Compound  System  Method  Remark  ¹¹⁵In NQCC (C_Q) [MHz]  ηQ
amorphous InGaZnO4 of low density (5.24 g/cm³)  In atom (with a share of the trapped electrons; neighbours O at 2.06, 2.10, 2.24 and 2.60 Å; nearest metal In at 2.78 Å; 4.71 Å from the defect) at interstitial H (charge -1; as a hydroxyl; nearest metals Zn at 2.3 Å, Zn at 2.6 Å, In at 2.9 Å, In at 3.0 Å and In at 3.3 Å)  r2SCAN  such values missed their lab check, which had only other elements; a learned potential made the glass; metals trap two of the electrons, and in HSE06 such forms are almost never as stable as charge +1; the sign means little, as η is near 1  -226  0.96